Calculated properties

## Fe4Ni4C in I4/mmm
r²SCAN results
V/N: 10.7 Å^3/atom

## triclinic Cu2 S3 Se1 Sn1 Zn1 in P1
HSE results
theoretical bandgap energy: 1.29 eV

## hexagonal F3 Ni1 in P6/mmm
r2SCAN+U results
largest atomic magnetic moment: 1.14 μB
net magnetization: 0.21 T
spin polarization ratio at the Fermi energy (absolute value): 100 %
ferromagnetic stabilization energy relative to the lowest competing magnetic order: 15 meV per magnetic atom

## monoclinic B8 Fe1 V11 in P2/m
r²SCAN results
net spin moment: 0.09 μB/atom